{"formula": "reaction MoHCp(CO)3* → MoCp(CO)3* + H* on Mo(110) precovered with 1.7 (Cp) per nm²", "case": "A = 1.75 nm²", "xc": "rev-vdW-DF2", "remark": "this method missed its lab check on clean surfaces' barriers; the clean surface's value is doubtful", "E_TS(covered) − E_TS(clean), both relative to the gas phase [eV]": -0.16}
{"formula": "shorted PbTiO₃ FeCAP (P4mm phase, (001) orientation) with RuO₂-terminated SrRuO₃(001) on both sides", "case": "t = 17 cation planes, PbO termination, cubic SrRuO₃ perovskite electrodes at the film's in-plane lattice constant, abrupt monodomain slab, complete Ca substitution of the film's top terminal cation plane", "xc": "RPBE on r2SCAN+rVV10 geometries", "remark": "not checked against measurements; sensitive to spin; a band edge is near the Fermi level in r2SCAN+rVV10, so carriers may spill into the film; such voltages were far off in lab checks, mostly with the wrong sign", "V_built-in (top-electrode minus bottom-electrode electron barrier, zero electric displacement) [V]": 0.07}
{"formula": "hydrogen-passivated Ge(100)-2×1 surface with one hydrogen atom on each dimer atom", "case": "etch step (*Ge)2(*GeH)GeCl + H2O(g) → (*Ge)2GeCl(OH) + *GeH2 (H2O breaking the Ge-Ge dimer bond), in-plane cell area of 1.28 nm²", "xc": "r2SCAN+rVV10", "remark": "its k-points omit Γ, so the gap may be too wide", "position of the slab's highest filled level prior to reaction, with the vacuum level set to zero [eV]": -5.23, "slab LUMO energy vs. vacuum before the reaction step [eV]": -3.83}
{"formula": "N_O point defect near the interface of SiO₂ on Si₃N₄", "case": "5.2 Å deep in the a-SiO₂ layer measured from interface 2, bonded to 2 Si", "xc": "DFT-r2SCAN", "remark": "one site in one model; not converged with the cell's size; the same calculation in HSE06 missed its lab check", "defect effective U parameter centered on charge state 0 [eV]": 2.03}
{"formula": "amorphous In-Zn oxide (In:Zn = 1:2)", "case": "O atom (bonded to 2 In and 2 Zn at 2.02 to 2.15 Å), defect-free, quenched sample 5", "xc": "r2SCAN with semicore states", "remark": "such values missed their lab check; a learned potential made the glass", "nuclear quadrupole coupling constant C_Q of ¹⁷O [MHz]": -2.17}
{"formula": "baddeleyite-type hafnium dioxide", "case": "Sr–W defect pair (Sr_Hf–W_Hf), charge +1, spin 1/2, about C1 symmetry, nucleus: Sr with 7 O at 2.33 to 2.47 Å, part of the defect, 2.37 Å from the atom with the most spin", "xc": "DFT-HSE06", "remark": "this charge is never the stable one", "nuclear quadrupole coupling constant of ⁸⁷Sr [MHz]": -68.5, "electric field gradient asymmetry parameter": 0.81, "net unpaired spin inside the atomic Voronoi polyhedron [electrons]": 0.017, "s-projected spin magnetization within the atom's PAW sphere [electrons]": 0.007, "p contribution to the site's PAW-sphere spin magnetisation [electrons]": 0.010, "d-orbital spin population in the atom's PAW sphere [electrons]": 0.009}
{"formula": "a bilayer of α-In2Se3-type In2S3 (fourfold side up) on α-In2Se3-type In2S3 (fourfold side down) in AbBcA BaCcB stacking", "case": "under a vertical pressure of 2 GPa, sites lettered from the bottom, anions in capitals", "xc": "r2SCAN+rVV10", "remark": "not checked against measurements; a layer's own planes slip at some shifts, so it may keep its form only by symmetry", "vertical distance between the nearest atomic planes of adjacent layers [Å]": 2.718, "electrostatic potential jump from the vacuum below to the vacuum above [mV]": 2.0, "interlayer shear frequency ω_S in the rigid-layer model [cm-1]": 21.3, "out-of-plane rigid-layer mode frequency [cm-1]": 36.8, "difference in mean electrostatic potential at the atomic sites (upper layer minus lower) [mV]": 1.2, "sheet density of electrons donated by the lower layer to the upper layer [×10¹² cm⁻²]": -0.68}
{"formula": "θ-Al2O3", "sg": "C2/m", "case": "Hf on Al's site next to N on O's site, charge -1, spin 1/2, on the Al site with 6 O at a mean 1.93 Å and the O site with 4 Al at a mean 1.93 Å, about Cs symmetry", "xc": "DFT-HSE06", "net unpaired spin on all aluminum atoms combined [electrons]": 0.28, "net unpaired spin on all hafnium atoms combined [electrons]": 0.37, "net unpaired spin on all nitrogen atoms combined [electrons]": 0.00, "net unpaired spin on all oxygen atoms combined [electrons]": 0.36}
{"formula": "low-cristobalite SiO₂ (101) facet terminated by single silanols at 4.9/nm²", "case": "Sb atom (in C8H23OSb2Si2; bonded to 2 Si and Sb) of the adsorbed product of the step O-Sb(OEt)2* + Sb(SiMe3)3 → O-Sb(OEt)(Sb(SiMe3)2)* + SiMe3(OEt) (earlier: Sb(OEt)3 binds at O-H and loses OEt as EtOH), coverage 0.61 × 10¹⁴ cm⁻²", "xc": "r2SCAN+rVV10", "remark": "the product may have lower forms", "d_min(Sb–Si) [Å]": 2.58, "length of the longest antimony–silicon bond [Å]": 2.59, "antimony–antimony bond length [Å]": 2.82, "vertical offset Δz from the highest non-H atom of the pre-adsorption surface [Å]": 2.2}
{"formula": "F⁻ attack on a SiH₂(GeH₃)-GeH₃ cluster representing SiGe with Si–Ge bond rupture in aqueous medium", "case": "no extra explicit H2O, [etchant] = 1 M, associative mechanism", "xc": "PBE0-D3(BJ)/SMD//B3LYP-D4", "remark": "this method missed its lab check; no saddle was found, so a constrained structure stands in for it; with so few waters the separated reactants lie too high, so the etchant seems too reactive", "activation free energy from the separated reactants to the first transition state (Si–F bond formation) at 25 °C [kJ/mol]": 23.9, "free energy of the second transition state (Si–Ge bond breaking) relative to the isolated reactants at 25 °C [kJ/mol]": 3.9}
{"formula": "In-Zn-O in the amorphous phase (In:Zn at. ratio 1:5)", "case": "O atom (neighbours Zn at 1.90 Å (which has 3 O), Zn at 1.94 Å (4 O), Zn at 1.98 Å (4 O), Zn at 2.03 Å (4 O); 3.02 Å from the defect) at an O vacancy (charge 0; the missing O was bonded to 1 In and 3 Zn; nearest metals In at 2.1 Å, Zn at 2.2 Å, Zn at 2.5 Å, Zn at 2.7 Å and Zn at 3.1 Å), 1 eV broadening, energies calibrated against the measured ZnO peak", "xc": "r2SCAN with a full core hole", "remark": "not checked against measurements; a learned potential made the glass; it may ionize in a larger cell", "σ_abs at the only O K-edge peak [Mb]": 1.07}
{"formula": "Ga dangling bond with three N back-bonds plus an added Cl atom near the interface between SiO₂ and GaN(11̄00)", "case": "0.6 Å from interface 1 on the GaN side", "xc": "HISS", "remark": "one site in one model; a metastable level in HSE06; a lower structure may be missing; the same calculation in HSE06 missed its lab check", "E_t − E_v (+1/0), GaN [eV]": 0.44}
{"formula": "4H-carborundum", "sg": "P6₃mc, #186", "case": "F–Ga defect pair (F_C–Ga_Si), 4H polytype, charge +1, spin 1/2, on the hexagonal site of Si and the quasi-cubic site of C, about C1 symmetry, nucleus: C with 4 Si at 1.85 to 1.89 Å, 1.85 Å from the atom with the most spin", "xc": "r2SCAN on HSE06 geometries", "remark": "this charge is never the stable one", "net unpaired spin inside the atomic Voronoi polyhedron [electrons]": 0.034}
{"formula": "(0001) face of β-Si₃N₄ bearing 6.0 NH₂ and 6.0 NH per 100 Å²", "case": "reaction N-H* + AlMe2Cl → N-AlMe2* + HCl (first ligand exchange), simulation cell of area 1.50 nm²", "xc": "RPBE//r2SCAN+rVV10", "remark": "r2SCAN+rVV10 missed its lab check on barriers; the saddle may be that of another motion", "intrinsic activation energy (adsorbed state to transition state) [eV]": 1.68, "transition-state energy relative to the separated reactants [eV]": 0.88, "ΔE‡_rev (from an intermediate) [eV]": 0.17, "overall energy barrier including desorption (largest rise from any state to a subsequent one) [eV]": 1.68}
{"formula": "Si(100)-(2×1), with one OH and one H on each dimer, and every OH on the same side of the row, after 3.4 exchanges per nm² of OH for Cl", "case": "one impact of a neutral 25 eV Ar atom, normal incidence, b(Cl) = 1.39 Å and b(Si) = 1.74 Å, with Cl 1.9 Å above and Si 0.1 Å below the top, T_s = 0 K, taken at maximum projectile force", "xc": "r2SCAN molecular dynamics", "remark": "one trajectory, not a mean", "force on the incident particle [eV/Å]": 17.7, "internuclear distance between the projectile and the closest Cl atom [Å]": 1.90, "instantaneous penetration depth of the projectile from the topmost host atom (negative above it) [Å]": -2.75, "projectile's kinetic energy [eV]": 16.38}
{"formula": "a 5-atom Zn cluster on bare InP(110)", "case": "lowest form found, unreacted with the surface", "xc": "r2SCAN+rVV10", "remark": "this method missed its lab check; the flat form isn't level", "energy per atom relative to the bulk metal [eV]": 0.53, "average binding energy per atom of the supported cluster, free-atom reference (positive = bound) [eV]": 1.15, "E_frag (3 + 2 atoms, fragments adsorbed) [eV]": 0.18}
{"formula": "In-Ga-O in the amorphous phase (In:Ga at. ratio 2:1)", "case": "O atom (bonded to 2 In and 1 Ga; 3.93 Å from the defect) at interstitial H (charge +1; as a hydroxyl; nearest metals In at 2.5 Å, In at 2.5 Å, In at 2.8 Å, In at 3.0 Å and In at 3.1 Å)", "xc": "LAK on r2SCAN geometries", "remark": "such values missed their lab check; a learned potential made the glass", "nuclear quadrupole coupling constant C_Q of ¹⁷O [MHz]": 5.25}
{"formula": "bare anatase TiO₂(001) surface", "case": "etch step Cl2(g) → Cl (on 1 O and 1 Ti) + Cl (on 1 Ti), with the surface's Ti-O parted (Cl2 breaking its Cl-Cl bond), cell area 1.28 nm²", "xc": "r2SCAN+rVV10", "remark": "the saddle covers only a later part of the step; the surface is metastable, as it has a lower form", "ZPE(TS) − ZPE(IS), with IS the start of the reaction path [eV]": 0.00, "difference in zero-point vibrational energy between the transition state and the separated reactants [eV]": 0.04}
{"formula": "reaction Co(tmeda)Cl2(g) + H2O(g) → Co(s) + tmeda(g) + 1/2 O2(g) + 2 HCl(g)", "case": "tmeda: tetramethylethylenediamine", "xc": "ωB97M-V with measured sublimation enthalpies", "remark": "this method missed its lab check", "ΔH_r at 298 K [eV]": 3.79}
{"formula": "Mn at a (112̄4)[11̄00] STGB in hcp Ru", "case": "substitutional at Ru site, 1.55 solute atoms/nm²", "xc": "LDA + Landauer transport", "remark": "the same calculation in r2SCAN missed its lab check on pure metals' clean boundaries; what a magnetic solute adds depends strongly on the functional; may not be converged", "excess specific resistance relative to the clean boundary [fΩ m²]": -0.034, "resistance–area product (RA) [fΩ m²]": 0.701, "mean electron reflection probability [%]": 55.2, "area-normalised Landauer conductance, G/A [×10¹⁵ S/m²]": 0.7884}
{"formula": "interstitial O atom in the vicinity of the a-Al₂O₃/a-In₃GaZn₂O₈ interface", "case": "a-Al₂O₃, 1.4 Å from interface 2, neighbours 1 Al + 2 O at q = +2, 3 Al + 1 In at q = -2", "xc": "HISS", "remark": "one site in one model; the same calculation in HSE06 missed its lab check", "defect effective U parameter centered on charge state +1 [eV]": 0.17, "defect effective U parameter centered on charge state 0 [eV]": 1.56}
{"formula": "LiF(100)", "case": "ligand transfer F* + Al(CH3)2(OCH3) → OCH3* + AlF(CH3)2, which hands OCH3 to a top Li atom (originally bonded to 5 F), 1.18 nm² cell", "xc": "ωB97M-V//r2SCAN+rVV10", "remark": "not checked against measurements", "adsorption energy of the reactant in the initial state, negative when bound [eV]": -1.49, "energy of reaction between the separated reactants and the separated products [eV]": 0.41, "energy of the adsorbed products relative to the separated reactants, before desorption [eV]": -0.93, "desorption energy (E_des) of the gas-phase product [eV]": 1.35}
{"formula": "pristine wurtzite ZnO(101̄0)", "case": "Si atom (in Cl3Si; bonded to 3 Cl, and to O of the surface) of the adsorbed product of the step Si2Cl6 → SiCl3* + SiCl3* (SiCl3 = trichlorosilyl), coverage 0.75 × 10¹⁴ cm⁻²", "xc": "HSE06 ΔSCF on r2SCAN+rVV10 geometries", "remark": "its lab check passed, but had no case like this; the product may have lower forms", "Si 2p3/2 binding energy (referenced to the vacuum level of the adsorbate-free surface, calibrated to one measured line) [eV]": 108.77}
{"formula": "clean iridium (111) surface", "case": "ordered monolayer of the carboxylic acid C9H18O2 (R-COOH → RCOO* + ½ H2, R = octyl)", "xc": "rev-vdW-DF2", "remark": "this kind of calculation missed its lab check", "energetically most favorable coverage on a per-molecule basis (out of 3.93, 4.49 and 5.24) [molecules/nm²]": 3.93}
{"formula": "gas-phase silyl-transfer TS leading from the reactants WOCl₄ and Si₂Cl₆ to the products WO(SiCl₃)Cl₃ and SiCl₄", "case": "singlet pathway", "xc": "ωB97X-D3(BJ)", "breaking W–Cl bond length [Å]": 2.67, "bond order (Mayer) of the W–Cl bond undergoing cleavage": 0.37, "breaking Si–Si bond length [Å]": 2.80, "Mayer BO (Si-Si, breaking)": 0.44, "length of the forming W–Si bond [Å]": 3.23, "Mayer bond order (MBO) of the W–Si bond being formed": 0.25}
{"formula": "cubic C (carbon)", "sg": "Fd3̄m, #227", "case": "interstitial C in the core of the full 60° dislocation, Burgers vector 1/2⟨110⟩, line along ⟨110⟩, glide plane (111), core structure: glide set, with a 5/7 ring and its core atoms paired along the line, one defect per 10.1 Å of line", "xc": "HSE06 on r2SCAN geometries", "remark": "the same calculation in r2SCAN missed its lab check in Si", "defect–dislocation binding energy at E_F = E_V + 0.05 eV, positive for attraction [eV]": 7.89, "defect–dislocation binding energy at E_F = E_V + 4.3 eV, positive for attraction [eV]": 9.47}
{"formula": "gas-phase dissociative electron attachment e⁻ + RhCp(CO)(thf) → RhCp(thf)⁻ (as loosely held pieces) + CO", "case": "thf: tetrahydrofuran", "xc": "r2SCAN-D4//ωB97X-D3(BJ)", "remark": "not checked against measurements; a ground state's spin is unsure", "reaction threshold energy from thermochemistry at 0 K [eV]": 2.32}
{"formula": "a single H adatom on Pt(100)", "xc": "DFT-PBEsol", "remark": "not checked against measurements", "adatom adsorption energy, E_ads = E(slab+atom) − E(slab) − E(atom) [eV]": -3.172}
{"formula": "H-covered AlN(0001)-2×2 with N adatoms", "case": "neutral As atom on N's site, 1.00 nm² cell", "xc": "r2SCAN+rVV10", "remark": "includes a rearrangement of the surface; its k-points omit Γ, so the gap may be too wide", "highest occupied level of the slab (with As in an adatom's place, relative to vacuum) [eV]": -5.79, "lowest unoccupied level of the slab (with As in an adatom's place, relative to vacuum) [eV]": -2.27, "vacuum-aligned HOMO energy of the slab with As in the second atomic layer [eV]": -5.99, "vacuum-aligned LUMO of the slab with arsenic in the second atomic layer [eV]": -1.85}
{"formula": "monoclinic zirconium oxide", "case": "N–N defect pair (N_O–N_O), charge +2, at a 3-fold site of O, C1 symmetry, local vibrational mode: the only one, mainly a stretch of N-N", "xc": "DFT-r2SCAN", "remark": "the ground state's spin is unsure", "mode kinetic energy fraction on one of the two defect N atoms": 0.50, "proportion of the vibrational mode's kinetic energy carried by the other atom of the defect's N pair": 0.50}
{"formula": "bare tetragonal SrTiO3(001), TiO2-ended", "case": "ordered monolayer of the thiol C12H26S (R-SH → RS* + H*, R = dodecyl, H* on a surface anion), Γ = 3.3 molecules nm⁻², 1/cell", "xc": "rev-vdW-DF2", "remark": "not checked against measurements", "ΔE_rxn per molecule (vs uncoated surface + gas, negative if favourable) [eV]": -1.89, "area-normalized reaction energy with respect to the uncoated substrate and the vapor (negative values favorable) [eV/nm²]": -6.3}
{"formula": "hexagonal lanthanum(III) oxide", "sg": "P3̄m1, #164", "case": "N–Y defect pair (N_O–Y_La), charge 0, spin 1/2, on the O site with 6 La at a mean 2.73 Å, about Cs symmetry, nucleus: La with 6 O at 2.35 to 2.73 Å and 1 N at 2.87 Å, 2.87 Å from the atom with the most spin", "xc": "PBEsol on HSE06 geometries", "remark": "the isotropic part lacks core polarization", "isotropic hyperfine constant a_iso of ¹³⁹La [MHz]": -15.4, "axial component T of the ¹³⁹La A-tensor (A∥ = a_iso + 2T) [MHz]": 2.53}